Computed values

Calculations on beta-AgGaO2 with optB86b-vdW (remark: doubtful: it includes the strain energy of another functional's geometry) yield a formation energy per atom of -1.29 eV/atom.
With r²SCAN+SOC, we obtain for Hf4Ru5Sn (P4/mmm, no. 123) (remark: doubtful: it includes the strain energy of another functional's geometry) a formation energy per atom of -0.74 eV/atom.
Calculations on Ba2Rh2Zn (R-3m) with GAM (remark: doubtful: it includes the strain energy of another functional's geometry) yield a formation energy per atom of -0.03 eV/atom.
With r2SCAN meta-GGA, we obtain for MgPd2 (Pnma, no. 62) a formation energy per atom of -0.59 eV/atom.
Calculations on SrIr2Si2 (P4/nmm, no. 129) with HSE06 hybrid DFT (remark: doubtful: it includes the strain energy of another functional's geometry) yield a formation energy per atom of -0.89 eV/atom.
Calculations on Pt9Ag2Au4 (P-1) with DFT (PBEsol) yield a formation energy per atom of 0.01 eV/atom.
With PET-OMat-S (machine-learned potential), we obtain for Cu2Al2Se2TeS (P1, no. 1) a formation energy per atom of -0.58 eV/atom.
With WC, we obtain for Mg3Zn3Ga2 (Cmcm) (remark: doubtful: it includes the strain energy of another functional's geometry) a formation energy per atom of -0.08 eV/atom.
With DFT (PBEsol), we obtain for Ni5O8 (C2/m, no. 12) (remark: not the ground state; doubtful) a formation energy per atom of -0.80 eV/atom.
Calculations on Hf3ZrC2N2 (R3m, no. 160) with vdW-DF-cx (remark: doubtful: it includes the strain energy of another functional's geometry) yield a formation energy per atom of -1.68 eV/atom.
With PET-MAD-S 1.6 (machine-learned potential), we obtain for TaV3B4 (Cm, no. 8) a formation energy per atom of -0.87 eV/atom.
Calculations on SnSiO4 (P63mc, no. 186) with MS2 yield a formation energy per atom of -2.10 eV/atom.
With BEEF-vdW, we obtain for TaMoReS6 (Cm, no. 8) a formation energy per atom of -0.89 eV/atom.
With r2SCAN meta-GGA, we obtain for FeCu4Se4 (I-42m, no. 121) a formation energy per atom of -0.28 eV/atom.
With DFT (PBEsol), we obtain for MgPb7Se8 (C2/m, no. 12) a formation energy per atom of -0.61 eV/atom.
Calculations on Ba2Ga6SiGe (Amm2, no. 38) with DFT (PBEsol) yield a formation energy per atom of -0.43 eV/atom.